ferroelectric (NH4)2SO4; r2SCAN+rVV10; mean atoms-in-molecules (AIM) charge on N -1.19 e; mean atoms-in-molecules (AIM) charge on H 0.51 e; mean atoms-in-molecules (AIM) charge on S 4.04 e; mean atoms-in-molecules (AIM) charge on O -1.43 e
K2CuH3 (Cmce); r²SCAN; mean atoms-in-molecules (AIM) charge on K 0.77 e; mean atoms-in-molecules (AIM) charge on Cu 0.15 e; mean atoms-in-molecules (AIM) charge on H -0.56 e